First-principles data

We ran HSE06 ΔSCF on an O atom (bonded to 2 Si at 1.63 to 1.64 Å with an angle of 149°; 2.0 Å from the defect's centre; at the Si/SiO2 interface at the channel's upper face) at a Si dangling bond (backed by two Si and one O) with added F (charge 0; 0.1 Å into the amorphous SiO2 from the Si/SiO2 interface at the channel's upper face) in a stack of HfO$_{2}$ over a SiO$_{2}$ interlayer on Si(001) (model 2) (remark: atoms' shifts narrowly missed their lab check; one small model of the interface) and found that its O 1s XPS chemical shift from the mean line inside the amorphous SiO$_{2}$ on the top face of the channel in the defect-free stack is -1.03 eV.

We ran rev-vdW-DF2//r²SCAN+rVV10 on the etch reaction CuCl2(s) + PEt3(g) → CuCl2(PEt3)(g) of bulk solid CuCl$_{2}$ (C2/m) (remark: only r2SCAN+rVV10 has a lab check's verdict) and found that its overall reaction energy, normalised to the number of atoms removed is -0.26 eV.

We ran DD-PBE0 on HSE06 geometries on Au on Si's site next to Se on Si's site in diamond cubic Si (Fd-3m) (charge 0, spin 1/2, about Cs symmetry, nucleus: Si with 3 Si at 2.32 to 2.36 Å and 1 Au at 2.37 Å, 2.37 Å from the atom with the most spin, mean of 2 alike) (remark: sensitive to the k-mesh) and found that its ∫(ρ↑ − ρ↓) dV over the atom's Voronoi cell is 0.173 electrons.

We ran r²SCAN+rVV10//rev-vdW-DF2 on atomic H adsorbed on Al/Cu-terminated θ-CuAl2(101) (remark: the same calculation in rev-vdW-DF2 missed its lab check) and found that its ΔE$_{form}$, H$_{2}$(g) reference is -0.41 eV.

We ran HSE06 on a pair made of a F substitutional on Te and the Cd vacancy in zincblende CdTe (F$\bar{4}$3m) (ground-state configuration in each charge state) (remark: not checked against measurements) and found that its Fermi level above E$_{V}$ at which the stable charge state changes between +1 and -1, for a hydrostatic volume change of -1.5% is 0.298 eV, its Fermi level above E$_{V}$ at which the stable charge state changes between +1 and -1, for a hydrostatic volume change of +1.5% is 0.394 eV, its E$_{v}$-referenced +1/-1 charge-state transition energy at -2% biaxial strain in the (001) plane, most favourable orientation is 0.297 eV, its E$_{v}$-referenced +1/-1 charge-state transition energy at +2% biaxial strain in the (001) plane, most favourable orientation is 0.324 eV, its (+1/-1) charge transition level above the VBM at -1% strain under uniaxial stress along [110], most favorable defect orientation is 0.315 eV and its (+1/-1) charge transition level above the VBM at +1% strain under uniaxial stress along [110], most favorable defect orientation is 0.342 eV.

When gaseous MoH2CpF is calculated with ωB97X-D3(BJ), the dipole moment is 3.53 D.

When an In atom (bonded to 6 O; to 5 O without the defect; 3.80 Å from the defect) at an O vacancy (charge +2; the missing O was bonded to 1 In, 1 Ga and 1 Zn; nearest metals Zn at 1.7 Å, Ga at 1.9 Å, In at 2.3 Å, Ga at 3.5 Å and Ga at 3.8 Å) in non-crystalline In–Ga–Zn oxide with [In]:[Ga]:[Zn] = 2:3:1 is calculated with r2SCAN (remark: not checked against measurements; a learned potential made the glass; without the cell's charged background, about 0.2 eV higher per unit of positive charge; with the core hole its sign may differ), the initial-state chemical shift of the In 1s binding energy from its mean in the defect-free film is -0.24 eV and the defect-induced initial-state shift in the In 1s binding energy of the same atom is 0.05 eV.

We ran r²SCAN on HSE06 geometries on a pair made of a Si-on-N antisite defect and a Ti substitutional on Si in beta-Si$_{3}$N$_{4}$ (charge 0, spin 1/2, on the N site with 3 Si at a mean 1.73 Å, about Cs symmetry, nucleus: Ti with 4 N at 2.15 to 2.52 Å and 1 Si at 2.32 Å, part of the defect and with the most spin) (remark: transition-metal guests' couplings missed their lab check; the orbital term is left out, and may be large; in a test radical the isotropic part was over 25% off the all-electron value) and found that its axial component of the ⁴⁷Ti hyperfine tensor, (A∥ − a$_{iso}$)/2 is 11.0 MHz.

We ran LAK on r²SCAN geometries on an O atom (bonded to 3 Ga at 1.87 to 1.93 Å) in amorphous gallium zinc oxide with an atomic Ga:Zn ratio of 5:1 (quenched, defect-free, sample ID 7) (remark: such values missed their lab check; a learned potential made the glass) and found that its nuclear quadrupole coupling constant C_Q of ¹⁷O is 5.33 MHz.

When an O atom (neighbours In at 2.22 Å (which has 5 O), In at 2.24 Å (5 O), Ga at 2.24 Å (5 O), In at 2.30 Å (5 O); 2.42 Å from the defect) at an O vacancy (charge +2; the missing O was bonded to 2 In and 1 Ga; nearest metals In at 1.9 Å, In at 2.3 Å, Ga at 2.6 Å, Ga at 3.1 Å and In at 3.2 Å) in amorphous indium gallium oxide with an atomic In:Ga ratio of 1:1 (broadening width 1 eV, energies corrected to reproduce the experimental peak in ZnO) is calculated with r²SCAN with a full core hole (remark: not checked against measurements; a learned potential made the glass), the peak absorption cross section at the oxygen K edge (1st peak out of 2) is 1.27 Mb and the cross section at the 2nd of 2 maxima in the O K-edge NEXAFS is 0.90 Mb.

We ran r²SCAN + T-matrix and Boltzmann transport on Pt on Ga's site in zinc-blende GaAs (F-43m) (charge +1, no free-carrier scattering, 1e20 defects/cm³) (remark: this method missed its lab check on dopants that give free carriers; rough, as its electronic state depends on the k-points; rough, as its distortion may be an artifact of one k-point; sensitive to a small gap between the defect's levels) and found that its κ$_{L}$ (300 K, defect mass perturbation only) is 25.8 W/m·K.

We ran ωB97M-V/SMD//B3LYP-D4 with 12 explicit outer waters on the aqueous equilibrium [Mn(C2H3N3)(H2O)5]²⁺ + C2H3N3 ⇌ [Mn(C2H3N3)2(H2O)4]²⁺ + H2O (ligand, in any protonation state: 1,2,4-triazole) (remark: this method missed its lab check; the method's mean absolute error on like measurements is 2.5 log units) and found that its log10 of the association constant at 25 °C is 1.0 and its standard Gibbs free energy of reaction at 25 °C is -5.6 kJ mol⁻¹.